Calculated properties

an isolated Cr⁰–Sn⁰ atom pair (spin treatment: unrestricted, state: lowest found) was studied in scalar-relativistic r2SCAN, where its spin-squared expectation value ⟨S²⟩ at 1.3 Å equals 6.20, its spin-squared expectation value ⟨S²⟩ at 1.4 Å equals 6.46, its spin-squared expectation value ⟨S²⟩ at 1.5 Å equals 6.44, its spin-squared expectation value ⟨S²⟩ at 1.6 Å equals 6.48, its spin-squared expectation value ⟨S²⟩ at 1.8 Å equals 6.68 and its spin-squared expectation value ⟨S²⟩ at 2 Å equals 6.99.

Ni on In's site in bixbyite In2O3 (Ia-3) (charge 0, spin 1/2, on the In site with 6 O at a mean 2.18 Å, about Ci symmetry, nucleus: O with 3 In at 2.11 to 2.17 Å and 1 Ni at 2.18 Å, 2.18 Å from the atom with the most spin, mean of 2 alike) was studied in r2SCAN on HSE06 geometries, where its oxygen-17 quadrupole coupling constant (QCC) equals 1.29 MHz and its N↑ − N↓ in the atom's Voronoi cell equals 0.087 electrons.

Within ωB97M-V//ωB97X-D3(BJ), the gas-phase dissociation of the weakly bound complex AlH2(NH3)⁻ into AlH(NH3) and H⁻ (remark: not checked against measurements) is found to have a ΔE_diss(0 K) of 2.02 eV.

Within PBEsol, polar orthorhombic (Pca21) HfO2 with Y on 12.5% of the cation sites and F on 6.25% of the anion sites (stress-free, one quasi-random Hf28Y4O60F4 cell, uniform polarization reversal through the tetragonal structure) (remark: the same calculation in r2SCAN+rVV10 missed its lab check; real films switch at far lower fields) is found to have an ideal coercive field from the steepest point of the switching energy profile, forward of 17.2 MV/cm and a backward-switching intrinsic E_c, from the steepest gradient of the energy–polarization path of 14.4 MV/cm.